Computed values

Bi2STeCl2 (#156), substitutional O impurity at the Cl site (site 1 of 2), sublattice concentration 1/8 by mBEEF (remark: doubtful: the moment doesn't fit the electron count, so bands are partly filled on this k-mesh) → M_tot per cell 0.779 μB, highest spin magnetic moment among all atomic sites 0.323 μB
Zn2SiO4 phase II, substitutional Mo impurity at the Si site, sublattice concentration 1/6 by r²SCAN → M_tot per cell 2 μB
Mg2CoH5 (P4/nmm), Fe substituting for Co, 1 in 8 by r²SCAN → M_tot per cell 1 μB, highest spin magnetic moment among all atomic sites 0.508 μB
MgHgS2 (#122), substitutional As impurity at the S site, sublattice concentration 1/16 by AM05 (remark: doubtful) → M_tot per cell 0.110 μB, highest spin magnetic moment among all atomic sites 0.051 μB